Computed values

Compound & System & Functional & Remark & Result \\
\hline
amorphous Ga2O3 & 72 Ga atoms, defect-free, quenched sample 6 & HSE06 on r²SCAN geometries & such values missed their lab check; a learned potential made the glass & mean absolute ⁷¹Ga quadrupolar coupling constant C_Q over all sites 17.5 MHz; mean abs(C_Q) of ⁷¹Ga (37 sites, Ga–O CN = 4) 17.5 MHz; mean abs(C_Q) of ⁷¹Ga (31 sites, Ga–O CN = 5) 18.0 MHz; mean abs(C_Q) of ⁷¹Ga (4 sites, Ga–O CN = 6) 13.1 MHz \\
amorphous In-Ga-Zn-O (In:Ga:Zn = 5:1:3) & 8 Ga atoms, quenched sample no. 5, free of defects & r2SCAN meta-GGA & such values missed their lab check; a learned potential made the glass & mean absolute ⁷¹Ga quadrupolar coupling constant C_Q over all sites 11.2 MHz; mean abs(C_Q) of ⁷¹Ga (7 sites, Ga–O CN = 4) 11.3 MHz \\
amorphous oxide of Ga and Zn in the atomic ratio 2:1 & 48 Ga atoms, quenched sample no. 8, free of defects & HSE06 on r²SCAN geometries & such values missed their lab check; a learned potential made the glass & mean absolute ⁷¹Ga quadrupolar coupling constant C_Q over all sites 15.6 MHz; mean abs(C_Q) of ⁷¹Ga (38 sites, Ga–O CN = 4) 16.3 MHz; mean abs(C_Q) of ⁷¹Ga (10 sites, Ga–O CN = 5) 12.9 MHz \\
amorphous In-Ga-Zn-O (In:Ga:Zn = 2:3:1) & 36 Ga atoms, quenched sample no. 7, free of defects & r2SCAN meta-GGA & such values missed their lab check; a learned potential made the glass & mean absolute ⁷¹Ga quadrupolar coupling constant C_Q over all sites 17.7 MHz; mean abs(C_Q) of ⁷¹Ga (28 sites, Ga–O CN = 4) 16.7 MHz; mean abs(C_Q) of ⁷¹Ga (8 sites, Ga–O CN = 5) 21.2 MHz \\